Relaxed structures from a DFT study of Ge on Al's site at the Sb core of the 90° Shockley partial in AlSb (F-43m)

They can include metastable forms and reference structures, such as a clean host or a free molecule. Learned potentials proposed many of the starting structures, and made any amorphous part.

The defect in the dipole's cell (Al287GeSb288, net moment 1 μB), relaxed in r2SCAN:
576
Lattice="21.3824 -21.4636 0.0156 23.9224 21.4636 -0.0279 0 0 17.4789" pbc="T T T"
Al 24.745 -17.428 0.012
Sb 24.635 -14.752 0.009
Al 19.597 -13.853 0.01
Al 27.121 -13.81 0.005
Sb 11.951 -11.194 0.017
Sb 19.561 -11.173 0.01
Sb 27.092 -11.148 0.006
Al 22.088 -10.282 0.01
Sb 22.121 -7.605 0.014
Sb 29.623 -7.608 0.008
Al 9.374 -6.678 0.014
Al 17.09 -6.701 0.005
Al 24.644 -6.705 0.012
Al 32.133 -6.744 0.02
Sb 32.183 -4.075 0.007
Sb 9.281 -3.995 0.017
Sb 17.219 -4.023 0.003
Sb 24.76 -4.031 0.019
Al 4.178 -3.123 0.007
Al 19.787 -3.135 0.01
Al 27.28 -3.115 0.013
Sb 20.147 -0.472 0.008
Al 1.241 0.456 0.011
Al 22.676 0.459 0.001
Sb 23.021 3.122 0.011
Sb 30.636 3.074 0.022
Sb 38.585 3.083 -0.003
Sb 15.627 3.262 0.001
Al 25.559 4.035 0.014
Al 18.125 4.078 0.009
Sb 33.312 6.607 0.02
Sb 18.201 6.731 0.01
Sb 25.685 6.711 0.009
Al 20.704 7.613 0.005
Al 28.224 7.594 0.011
Al 35.856 7.553 -0.01
Sb 13.214 10.258 -0.014
Sb 20.728 10.28 0.002
Sb 28.266 10.277 0.001
Al 15.721 11.119 0.024
Al 23.231 11.185 -0.005
Al 30.8 11.167 0.009
Sb 23.192 13.861 -0.016
Sb 30.774 13.855 -0.008
Al 18.187 14.673 -0.018
Al 25.702 14.757 -0.016
Sb 3.796 -0.454 0.081
Sb 27.535 -0.444 0.067
Al 8.658 0.447 0.07
Al 33.274 3.884 0.061
Sb 15.697 13.775 0.058
Al 34.7 -3.286 0.169
Al 15.097 0.673 0.311
Sb 35.189 -0.667 0.621
Al 12.721 0.666 1.428
Sb 37.84 -0.659 1.901
Sb 13.319 -3.901 2.026
Al 13.259 -6.61 2.119
Sb 31.24 -0.466 2.109
Al 42.821 0.476 2.144
Sb 11.935 3.174 2.067
Al 7.063 4.086 2.142
Al 9.473 7.641 2.126
Sb 18.49 -18.324 2.182
Al 21.002 -17.419 2.191
Sb 20.873 -14.747 2.191
Sb 28.364 -14.718 2.173
Al 15.748 -13.896 2.19
Al 23.385 -13.852 2.192
Sb 15.746 -11.193 2.187
Sb 23.344 -11.178 2.192
Sb 30.829 -11.172 2.171
Al 33.348 -10.352 2.183
Al 18.287 -10.287 2.197
Al 25.852 -10.273 2.195
Al 10.692 -10.247 2.205
Sb 33.338 -7.707 2.183
Sb 18.327 -7.598 2.206
Sb 25.879 -7.602 2.195
Sb 10.707 -7.53 2.196
Al 20.871 -6.711 2.202
Al 28.392 -6.717 2.19
Sb 5.496 -4 2.2
Sb 20.997 -4.031 2.214
Sb 28.478 -4.043 2.191
Al 38.257 -3.291 2.162
Al 30.985 -3.161 2.173
Al 8.021 -3.051 2.239
Al 15.961 -3.08 2.168
Al 23.539 -3.122 2.205
Sb 23.811 -0.449 2.226
Al 19.025 0.447 2.224
Al 5.103 0.464 2.246
Al 26.337 0.491 2.229
Sb 4.606 3.118 2.18
Sb 19.292 3.115 2.197
Sb 26.8 3.139 2.209
Al 37.177 3.885 2.175
Al 21.803 4.025 2.201
Al 29.383 3.997 2.216
Al 14.383 4.152 2.161
Sb 37.127 6.605 2.17
Sb 21.926 6.699 2.192
Sb 29.494 6.687 2.195
Sb 14.45 6.793 2.19
Al 32.056 7.544 2.215
Al 16.966 7.603 2.195
Al 24.439 7.613 2.194
Sb 16.977 10.257 2.203
Sb 24.484 10.291 2.184
Sb 32.09 10.257 2.191
Al 19.474 11.156 2.187
Al 27.005 11.19 2.184
Sb 19.436 13.823 2.178
Sb 26.982 13.872 2.173
Al 21.927 14.737 2.172
Al 29.507 14.779 2.178
Sb 21.812 17.41 2.155
Al 24.298 18.326 2.155
Sb 23.958 21 2.164
Al 35.834 -6.857 2.28
Sb 16.523 -0.454 2.266
Sb 34.524 3.023 2.297
Sb 35.798 -4.208 2.379
Sb 7.705 -0.376 2.41
Al 33.732 0.45 2.549
Sb 12.773 -0.411 3.963
Al 38.919 0.447 4.18
Sb 14.504 -7.528 4.341
Sb 32.076 -4.243 4.341
Al 12.156 -3.014 4.269
Sb 41.509 -0.462 4.255
Al 30.062 0.466 4.288
Sb 15.553 3.117 4.325
Sb 38.564 3.106 4.337
Al 41.105 4.025 4.33
Al 10.735 4.128 4.277
Sb 10.719 6.782 4.3
Sb 25.572 17.42 4.342
Al 20.553 18.333 4.327
Sb 22.257 -18.334 4.376
Al 24.754 -17.427 4.381
Sb 17.066 -14.759 4.369
Sb 24.629 -14.758 4.378
Al 19.596 -13.862 4.374
Al 27.127 -13.858 4.374
Sb 11.957 -11.194 4.383
Sb 19.565 -11.182 4.376
Sb 27.077 -11.194 4.376
Al 22.091 -10.288 4.377
Al 29.581 -10.32 4.363
Al 14.484 -10.24 4.363
Sb 29.573 -7.668 4.374
Sb 22.129 -7.611 4.38
Al 32.092 -6.88 4.363
Al 17.067 -6.667 4.389
Al 24.649 -6.704 4.38
Al 9.453 -6.556 4.386
Sb 39.488 -4.101 4.372
Sb 17.161 -3.978 4.403
Sb 24.769 -4.029 4.383
Sb 9.481 -3.821 4.39
Al 4.154 -3.136 4.374
Al 19.75 -3.117 4.397
Al 27.291 -3.128 4.378
Sb 3.794 -0.463 4.375
Sb 27.557 -0.453 4.384
Al 15.273 0.436 4.43
Al 1.266 0.464 4.353
Al 22.648 0.462 4.441
Sb 23.024 3.125 4.392
Sb 30.651 3.094 4.412
Sb 8.241 3.257 4.358
Al 18.058 4.005 4.375
Al 25.56 4.047 4.393
Sb 33.317 6.631 4.429
Sb 18.172 6.676 4.377
Sb 25.695 6.726 4.381
Al 13.215 7.648 4.37
Al 20.678 7.58 4.376
Al 28.235 7.617 4.375
Al 35.867 7.555 4.364
Sb 13.208 10.294 4.373
Sb 20.716 10.251 4.367
Sb 28.29 10.307 4.367
Al 15.731 11.105 4.392
Al 23.219 11.168 4.369
Al 30.829 11.215 4.367
Sb 15.717 13.752 4.421
Sb 23.184 13.844 4.357
Sb 30.839 13.923 4.356
Al 18.188 14.694 4.368
Al 25.692 14.744 4.356
Sb 20.1 -0.451 4.476
Al 33.284 3.923 4.487
Al 34.507 -3.307 4.551
Al 8.816 0.669 4.682
Sb 33.986 -0.684 5.047
Al 11.182 0.662 5.795
Sb 31.36 -0.664 6.32
Sb 37.928 -0.51 6.419
Sb 11.911 3.172 6.444
Sb 18.464 -18.335 6.547
Sb 15.77 -11.156 6.544
Sb 30.832 -11.175 6.548
Al 13.257 -6.609 6.547
Sb 13.311 -3.898 6.541
Al 30.963 -3.296 6.53
Al 38.225 -3.193 6.531
Al 42.78 0.46 6.451
Al 14.403 4.048 6.518
Sb 14.434 6.713 6.538
Sb 37.192 6.694 6.546
Al 9.481 7.631 6.502
Sb 19.445 13.798 6.537
Sb 26.971 13.856 6.541
Al 21.926 14.744 6.537
Al 29.495 14.753 6.537
Sb 21.814 17.423 6.514
Al 24.302 18.337 6.524
Sb 23.962 21.014 6.502
Al 20.984 -17.432 6.558
Sb 20.861 -14.757 6.563
Sb 28.363 -14.712 6.574
Al 23.376 -13.863 6.565
Al 15.796 -13.846 6.555
Sb 23.334 -11.188 6.565
Al 18.308 -10.273 6.559
Al 25.843 -10.287 6.559
Al 33.341 -10.321 6.572
Al 10.695 -10.245 6.568
Sb 33.331 -7.671 6.575
Sb 18.348 -7.591 6.557
Sb 25.864 -7.619 6.566
Sb 10.707 -7.531 6.567
Al 35.843 -6.854 6.61
Al 28.378 -6.752 6.564
Al 20.89 -6.705 6.565
Sb 28.446 -4.088 6.569
Sb 5.472 -4.032 6.551
Sb 21.022 -4.029 6.566
Al 7.987 -3.077 6.556
Al 23.566 -3.119 6.574
Al 15.923 -3.049 6.612
Sb 23.913 -0.453 6.592
Al 4.908 0.461 6.597
Al 26.441 0.482 6.593
Sb 4.602 3.132 6.555
Sb 19.264 3.107 6.57
Sb 26.81 3.144 6.576
Al 21.788 4.016 6.573
Al 29.376 4.031 6.573
Al 37.277 4.007 6.559
Al 7.07 4.094 6.571
Sb 21.918 6.693 6.565
Sb 29.489 6.713 6.566
Al 16.945 7.572 6.56
Al 24.436 7.603 6.566
Al 32.041 7.592 6.586
Sb 16.972 10.229 6.57
Sb 24.479 10.281 6.555
Sb 32.084 10.291 6.56
Al 19.471 11.134 6.55
Al 27.002 11.175 6.553
Sb 35.811 -4.204 6.658
Sb 7.402 -0.45 6.659
Al 18.82 0.452 6.653
Sb 34.738 3.078 6.666
Sb 16.209 -0.375 6.785
Al 35.483 0.484 6.909
Sb 11.156 -0.435 8.319
Al 11.803 -3.042 8.63
Al 39.147 0.434 8.581
Al 10.746 4.112 8.64
Sb 22.248 -18.337 8.746
Sb 24.634 -14.753 8.75
Sb 17.071 -14.748 8.745
Al 27.121 -13.811 8.746
Sb 27.092 -11.149 8.747
Al 14.498 -10.266 8.735
Al 29.604 -10.274 8.734
Sb 14.541 -7.571 8.71
Sb 29.624 -7.608 8.75
Al 17.097 -6.695 8.747
Sb 39.49 -4.133 8.686
Sb 17.227 -4.017 8.747
Al 4.178 -3.123 8.747
Sb 27.766 -0.451 8.703
Sb 41.66 -0.47 8.67
Al 30.363 0.45 8.658
Sb 8.302 3.13 8.727
Sb 30.698 3.112 8.723
Sb 38.587 3.08 8.732
Sb 15.623 3.263 8.742
Al 41.108 4.034 8.718
Sb 10.71 6.763 8.686
Al 13.217 7.61 8.721
Al 20.701 7.617 8.748
Al 35.872 7.574 8.732
Sb 13.21 10.26 8.728
Sb 20.726 10.283 8.743
Sb 28.267 10.279 8.744
Al 23.23 11.188 8.738
Sb 23.191 13.863 8.726
Sb 30.774 13.859 8.733
Al 18.189 14.669 8.712
Al 25.702 14.759 8.726
Sb 25.587 17.436 8.712
Al 20.557 18.312 8.7
Al 24.745 -17.429 8.753
Al 19.599 -13.851 8.75
Sb 11.96 -11.178 8.756
Sb 19.565 -11.169 8.75
Al 22.092 -10.277 8.751
Sb 22.131 -7.598 8.756
Al 9.375 -6.675 8.755
Al 24.656 -6.696 8.756
Al 32.138 -6.748 8.761
Sb 32.195 -4.074 8.755
Sb 9.281 -3.992 8.758
Sb 24.79 -4.017 8.761
Al 19.797 -3.129 8.759
Al 27.323 -3.112 8.761
Sb 3.796 -0.454 8.822
Sb 20.168 -0.467 8.762
Al 8.66 0.449 8.812
Al 1.239 0.456 8.753
Al 22.706 0.456 8.77
Sb 23.028 3.123 8.758
Al 33.307 3.949 8.802
Al 25.568 4.034 8.765
Al 18.121 4.081 8.753
Sb 18.198 6.734 8.751
Sb 25.689 6.711 8.754
Sb 33.327 6.652 8.758
Al 28.227 7.596 8.758
Al 15.725 11.101 8.751
Al 30.801 11.171 8.751
Sb 15.706 13.751 8.772
Al 34.724 -3.3 8.896
Al 15.093 0.675 9.052
Sb 35.266 -0.685 9.334
Al 12.715 0.668 10.178
Sb 37.876 -0.675 10.64
Sb 13.32 -3.899 10.767
Sb 11.932 3.177 10.808
Sb 18.486 -18.324 10.922
Al 20.999 -17.419 10.931
Sb 20.873 -14.745 10.932
Sb 28.363 -14.716 10.915
Al 15.756 -13.889 10.931
Al 23.386 -13.849 10.932
Sb 15.754 -11.185 10.927
Sb 23.348 -11.174 10.932
Sb 30.826 -11.168 10.917
Al 18.294 -10.28 10.938
Al 25.857 -10.265 10.936
Al 33.343 -10.345 10.927
Al 10.695 -10.242 10.947
Sb 33.332 -7.7 10.935
Sb 18.339 -7.59 10.947
Sb 25.892 -7.593 10.937
Sb 10.709 -7.527 10.936
Al 20.885 -6.701 10.944
Al 28.406 -6.7 10.935
Al 13.261 -6.607 10.86
Sb 5.495 -4 10.941
Sb 28.521 -4.025 10.944
Al 38.277 -3.312 10.891
Al 15.962 -3.078 10.908
Al 23.576 -3.11 10.95
Sb 31.372 -0.478 10.916
Sb 23.951 -0.445 10.947
Al 26.537 0.457 10.932
Al 42.802 0.474 10.876
Sb 4.606 3.119 10.921
Sb 19.291 3.121 10.938
Sb 26.845 3.127 10.935
Al 37.182 3.894 10.913
Al 21.805 4.029 10.942
Al 29.428 3.987 10.946
Al 7.063 4.088 10.884
Al 14.38 4.155 10.902
Sb 37.138 6.615 10.909
Sb 21.925 6.703 10.933
Sb 29.509 6.679 10.932
Sb 14.447 6.795 10.93
Al 9.472 7.644 10.868
Al 16.963 7.607 10.936
Al 24.441 7.613 10.936
Sb 16.973 10.26 10.943
Sb 24.483 10.291 10.926
Sb 32.093 10.265 10.934
Al 19.47 11.16 10.926
Al 27.006 11.188 10.927
Sb 19.431 13.827 10.917
Sb 26.981 13.872 10.915
Al 21.922 14.741 10.911
Al 29.506 14.779 10.92
Sb 21.805 17.414 10.892
Al 24.292 18.328 10.894
Sb 23.943 21.001 10.9
Al 35.847 -6.907 10.995
Sb 21.025 -4.02 10.954
Al 31.043 -3.152 10.953
Al 8.02 -3.05 10.98
Sb 16.521 -0.452 11.007
Al 5.102 0.465 10.987
Al 19.025 0.452 10.964
Sb 34.542 3.05 11.022
Al 32.065 7.555 10.962
Sb 35.841 -4.276 11.067
Sb 7.706 -0.375 11.151
Al 33.869 0.45 11.257
Sb 12.772 -0.412 12.707
Al 38.904 0.441 12.948
Al 12.154 -3.016 13.009
Sb 41.5 -0.462 12.997
Al 10.734 4.13 13.019
Sb 10.719 6.783 13.041
Sb 22.256 -18.332 13.115
Al 24.753 -17.424 13.121
Sb 17.066 -14.761 13.11
Sb 24.631 -14.753 13.117
Al 19.596 -13.86 13.115
Al 27.128 -13.85 13.115
Sb 11.961 -11.193 13.123
Sb 19.57 -11.18 13.116
Sb 27.083 -11.183 13.117
Al 22.096 -10.282 13.118
Al 29.584 -10.299 13.108
Al 14.486 -10.238 13.102
Sb 22.143 -7.604 13.121
Sb 29.584 -7.644 13.123
Sb 14.507 -7.526 13.08
Al 32.099 -6.837 13.12
Al 17.071 -6.664 13.126
Al 24.665 -6.691 13.123
Al 9.452 -6.557 13.126
Sb 32.133 -4.201 13.124
Sb 39.486 -4.104 13.12
Sb 17.168 -3.974 13.139
Sb 24.807 -4.017 13.128
Sb 9.479 -3.822 13.13
Al 4.149 -3.135 13.114
Al 19.759 -3.112 13.128
Al 27.337 -3.105 13.139
Sb 3.786 -0.463 13.112
Al 1.257 0.465 13.089
Al 22.699 0.455 13.139
Sb 15.552 3.119 13.063
Sb 23.039 3.122 13.12
Sb 38.556 3.102 13.081
Sb 8.241 3.258 13.098
Al 18.056 4.012 13.115
Al 25.582 4.03 13.117
Al 41.097 4.022 13.072
Sb 18.169 6.683 13.119
Sb 25.703 6.712 13.113
Al 20.676 7.584 13.115
Al 28.244 7.602 13.114
Al 35.871 7.555 13.104
Al 13.214 7.651 13.11
Sb 13.207 10.296 13.113
Sb 20.712 10.256 13.107
Sb 28.293 10.296 13.106
Al 15.73 11.108 13.138
Al 23.216 11.17 13.108
Al 30.829 11.212 13.11
Sb 23.179 13.846 13.096
Sb 30.839 13.921 13.098
Al 18.184 14.692 13.11
Al 25.688 14.746 13.095
Sb 25.566 17.421 13.082
Al 20.548 18.334 13.069
Al 34.61 -3.343 13.228
Sb 20.135 -0.449 13.196
Sb 27.706 -0.445 13.154
Al 15.27 0.438 13.17
Al 30.278 0.403 13.19
Sb 30.674 3.077 13.152
Al 33.289 3.916 13.227
Sb 33.327 6.627 13.168
Sb 15.713 13.752 13.168
Al 8.816 0.67 13.423
Sb 34.293 -0.747 13.569
Al 11.183 0.662 14.539
Sb 31.781 -0.494 15.231
Sb 37.966 -0.509 15.215
Al 42.774 0.458 15.196
Sb 11.912 3.172 15.184
Al 9.481 7.635 15.242
Sb 23.958 21.015 15.242
Sb 18.462 -18.335 15.288
Al 20.982 -17.43 15.298
Sb 20.865 -14.753 15.303
Sb 28.364 -14.71 15.313
Al 15.789 -13.854 15.295
Al 23.38 -13.854 15.304
Sb 15.766 -11.163 15.283
Sb 23.345 -11.176 15.305
Sb 30.833 -11.171 15.287
Al 10.694 -10.251 15.307
Al 18.305 -10.276 15.298
Al 25.855 -10.262 15.299
Al 33.342 -10.315 15.314
Sb 33.335 -7.668 15.319
Sb 18.346 -7.594 15.295
Sb 25.895 -7.588 15.309
Sb 10.707 -7.535 15.307
Al 20.888 -6.707 15.3
Al 28.409 -6.682 15.31
Al 13.255 -6.61 15.285
Sb 5.47 -4.033 15.289
Sb 21.019 -4.032 15.298
Sb 28.538 -4.005 15.327
Sb 13.311 -3.899 15.279
Al 38.232 -3.189 15.288
Al 7.985 -3.077 15.296
Al 23.564 -3.122 15.303
Al 31.056 -3.088 15.278
Al 15.923 -3.048 15.346
Sb 23.912 -0.458 15.315
Al 4.905 0.46 15.333
Al 26.443 0.472 15.309
Sb 4.602 3.132 15.293
Sb 19.268 3.106 15.302
Sb 26.813 3.135 15.313
Al 14.404 4.048 15.258
Al 21.793 4.012 15.299
Al 29.382 4.007 15.309
Al 37.254 3.988 15.304
Al 7.07 4.095 15.311
Sb 14.435 6.713 15.277
Sb 21.919 6.691 15.298
Sb 29.493 6.695 15.309
Sb 37.185 6.679 15.287
Al 16.943 7.579 15.304
Al 24.438 7.598 15.295
Al 32.044 7.577 15.326
Sb 16.968 10.238 15.32
Sb 24.479 10.277 15.29
Sb 32.084 10.279 15.301
Al 19.469 11.136 15.293
Al 27.002 11.172 15.288
Sb 19.44 13.801 15.282
Sb 26.97 13.853 15.277
Al 21.922 14.746 15.278
Al 29.493 14.752 15.276
Sb 21.807 17.424 15.259
Al 24.296 18.338 15.265
Al 35.845 -6.843 15.364
Sb 35.817 -4.198 15.416
Sb 7.398 -0.451 15.396
Al 18.828 0.451 15.368
Sb 34.722 3.032 15.403
Sb 16.216 -0.375 15.517
Al 35.482 0.434 15.605
Sb 11.151 -0.436 17.058
Ge 30.161 0.376 17.288
Sb 14.535 -7.579 17.448
Sb 39.485 -4.131 17.447
Al 11.801 -3.043 17.368
Sb 41.675 -0.471 17.428
Al 39.171 0.443 17.356
Al 10.747 4.111 17.38
Sb 10.713 6.763 17.423
Sb 25.588 17.434 17.449
Sb 22.249 -18.337 17.484
Sb 17.069 -14.749 17.484
Al 14.49 -10.276 17.472
Al 29.602 -10.273 17.47
Sb 8.303 3.129 17.465
Al 41.106 4.035 17.459
Al 13.22 7.608 17.46
Al 20.553 18.311 17.451
